Task: estimate the r²SCAN result for Na2Mg2N (space group R-3m) (spin-orbit: if heavy).
Answer: phonon-limited resistivity along the most conductive direction at 300 K 5.98 μΩ-cm, electrical resistivity anisotropy ratio (max/min) 3.96, r2SCAN Ziman electron-phonon resistivity at 77 K, SOC-corrected where applicable 1.06 μΩ-cm, relative increase in electron-phonon resistivity with temperature at 300 K in r²SCAN (spin-orbit correction included, if any) 0.390 % per K, Drude relaxation time at 300 K (r2SCAN, with any spin-orbit correction) 23.7 fs and plasma frequency (r2SCAN, with any SOC correction) 5.09 eV